| Crystal | Space group | Method | Reflectance at 450 nm [%] | Reflectance at 550 nm [%] | Reflectance at 633 nm [%] | Reflectance at 650 nm [%] |
|---|---|---|---|---|---|---|
| NbSrP | P4/nmm | r²SCAN+rVV10 | 40 | 39 | 37 | 37 |
| Al<sub>6</sub>PtLa | P4/mmm | r²SCAN | 55 | 56 | 55 | 55 |
| U<sub>3</sub>YP<sub>4</sub> | Cmmm | r²SCAN | 34 | 33 | 33 | 33 |
| In<sub>2</sub>SbTe | P4/mmm | r²SCAN+rVV10 | 62 | 63 | 57 | 56 |
| Ir2GeAs | Pmc21 | r²SCAN | 48 | 46 | 47 | 47 |
| ordered CoTe<sub>1.5</sub>Se<sub>0.5</sub> | C2/m | r²SCAN+rVV10 | 51 | 53 | 51 | 50 |
| NiLa<sub>3</sub>C<sub>4</sub> | C2/m | r²SCAN | 36 | 45 | 54 | 54 |
| Al<sub>7</sub>Au<sub>3</sub>Ho | R-3c | r²SCAN | 58 | 58 | 59 | 58 |
| GaAgCa<sub>4</sub> | C2/c | r²SCAN | 64 | 67 | 68 | 68 |
| In<sub>4</sub>Pt<sub>2</sub>Pd | R-3m | r²SCAN | 52 | 58 | 61 | 62 |
| YLa<sub>4</sub>Te<sub>5</sub> | I4/m | r²SCAN+rVV10 | 13 | 19 | 30 | 30 |
| BiZrHfAs | P-6m2 | r²SCAN | 50 | 44 | 45 | 44 |